Relaxed structures from a DFT study of SiHI2 adsorbed on Si-terminated CoSi2(111) precovered with 6.3 CH2CHCH2 per nm²

They can include metastable forms and reference structures, such as a clean host or a free molecule. Learned potentials proposed many of the starting structures, and made any amorphous part.

A slab (C21Co36H36I2Si73, net moment 0.8 μB), relaxed in rev-vdW-DF2 with the first 54 atoms held:
168
Lattice="11.3475 0 0 -5.6737 9.8272 0 0 0 30" pbc="T T F"
Si 0 2.184 6
Si 3.783 2.184 6
Si 7.565 2.184 6
Si -1.891 5.46 6
Si 1.891 5.46 6
Si 5.674 5.46 6
Si -3.782 8.735 6
Si 0 8.735 6
Si 3.783 8.735 6
Co 1.891 1.092 6.772
Co 5.674 1.092 6.772
Co 9.456 1.092 6.772
Co 0 4.368 6.772
Co 3.783 4.368 6.772
Co 7.565 4.368 6.772
Co -1.891 7.643 6.772
Co 1.891 7.643 6.772
Co 5.674 7.643 6.772
Si 0 0 7.544
Si 3.783 0 7.544
Si 7.565 0 7.544
Si -1.891 3.276 7.544
Si 1.891 3.276 7.544
Si 5.674 3.276 7.544
Si -3.783 6.552 7.544
Si 0 6.552 7.544
Si 3.783 6.552 7.544
Si 1.891 1.092 9.088
Si 5.674 1.092 9.088
Si 9.456 1.092 9.088
Si 0 4.368 9.088
Si 3.783 4.368 9.088
Si 7.565 4.368 9.088
Si -1.891 7.643 9.088
Si 1.891 7.643 9.088
Si 5.674 7.643 9.088
Co 0 0 9.861
Co 3.783 0 9.861
Co 7.565 0 9.861
Co -1.891 3.276 9.861
Co 1.891 3.276 9.861
Co 5.674 3.276 9.861
Co -3.783 6.552 9.861
Co 0 6.552 9.861
Co 3.783 6.552 9.861
Si 0 2.184 10.633
Si 3.783 2.184 10.633
Si 7.565 2.184 10.633
Si -1.891 5.46 10.633
Si 1.891 5.46 10.633
Si 5.674 5.46 10.633
Si -3.782 8.735 10.633
Si 0 8.735 10.633
Si 3.783 8.735 10.633
Si 1.866 3.25 12.145
Si 5.661 3.256 12.132
Si 3.787 6.529 12.134
Si -5.657 9.81 12.149
Si -1.928 9.787 12.149
Si 1.898 9.814 12.119
Si -1.884 3.286 12.151
Si -3.754 6.532 12.159
Si -0.041 6.506 12.161
Co -0.033 8.702 12.9
Co 3.739 2.147 13.001
Co 7.534 2.155 12.995
Co 1.86 5.426 12.984
Co 5.658 5.425 13.02
Co 3.761 8.707 12.995
Co -0.02 2.186 13.058
Co -1.898 5.449 13.14
Co -3.782 8.689 13.086
Si 5.652 1.051 13.483
Si 9.442 1.069 13.504
Si 3.763 4.35 13.528
Si 1.862 7.628 13.473
Si 5.655 7.62 13.535
Si 1.869 1.064 13.578
Si 7.555 4.338 13.552
Si 0.015 4.381 13.665
Si -1.839 7.659 13.71
Si 4.505 2.565 15.214
Si 0.531 9.034 15.198
Si 8.237 2.497 15.261
Si 0.718 2.588 15.317
Si 2.564 5.836 15.26
Si 6.354 5.808 15.302
Si 4.456 9.11 15.299
Si -1.24 5.833 15.45
Si -3.125 9.094 15.399
Co 2.541 8.071 15.53
Co 6.369 1.409 15.563
Co 2.627 1.482 15.644
Co 10.191 1.472 15.551
Co 4.47 4.753 15.625
Co 6.331 8.001 15.618
Co 8.242 4.677 15.66
Co 0.704 4.78 15.939
Co -1.28 7.997 16.061
Si 0.687 0.409 16.646
Si 8.228 0.377 16.615
Si 4.512 0.473 16.619
Si -1.275 3.563 16.603
Si 2.679 3.623 16.607
Si 6.331 3.609 16.625
Si 4.422 6.934 16.614
Si 0.782 7.001 16.614
Si -3.224 6.847 16.703
C 0.68 4.371 18.061
C -0.909 8.258 18.141
C -0.484 3.441 18.328
H 9.746 0.188 18.438
H 9.023 1.78 18.437
H -0.143 2.405 18.42
C 2.064 3.839 18.387
H 6.656 6.103 18.411
H 2.89 6.535 18.399
C 0.475 7.676 18.36
C -1.046 9.741 18.429
C 8.774 0.706 18.465
C 6.345 3.271 18.51
H 0.486 5.338 18.522
C -3.7 6.578 18.541
C 3.864 7.058 18.47
H 1.218 8.47 18.5
H -3.786 9.394 18.541
C -4.824 9.76 18.536
H 4.287 2.444 18.62
H 7.003 2.389 18.562
H 3.62 8.114 18.638
H 5.89 8.855 18.566
H -1.661 7.658 18.654
H 2.681 4.565 18.934
H -2.521 4.773 18.909
H 3.708 0.16 18.975
H 5.479 0.34 18.983
H 2.041 2.906 18.968
H 6.869 4.068 19.056
H -3.896 7.525 19.057
C 5.067 2.937 19.208
H -1.034 3.698 19.244
H 0.529 7.01 19.238
C -2.835 5.707 19.376
H 4.823 5.437 19.609
C 4.605 6.508 19.632
C 8.109 0.414 19.77
C 0.61 0.711 19.787
H -0.416 1.035 19.991
H 2.152 9.205 19.986
C 4.841 3.158 20.507
H 2.572 0.619 20.629
H 8.215 2.37 20.604
C -2.447 5.982 20.627
C 1.532 0.942 20.731
C 7.932 1.322 20.738
C 4.938 7.211 20.726
H 4.74 8.284 20.809
H 3.899 2.877 20.981
H 5.589 3.641 21.143
H -2.741 6.91 21.126
H -1.809 5.301 21.195
H 5.454 6.74 21.565
H 7.484 1.048 21.695
H 1.27 1.456 21.657
Si 1.847 7.174 21.965
I 1.256 4.736 22.062
I -0.193 8.546 22.523
H 2.712 7.359 23.188
